Simulation summary

Compound	System	Functional	Remark	Shift of the valence band edge on doping (aligned at the host's cores) [eV]	Spectral weight kept by the valence band edge [%]	Share of the valence band edge on Ce [%]	Spin splitting of the valence band edge (minority minus majority) [eV]
Ce-doped InGaZnO4 (R3m, 11.1% of Ga sites substituted, 1.4×10²¹ cm⁻³)	gallium and zinc occupying different crystal layers, neutral dopant superlattice, r2SCAN cell parameters of the undoped host, SOC excluded	HSE06 on r²SCAN geometries	not checked against measurements	0.023	92	0.3	0.003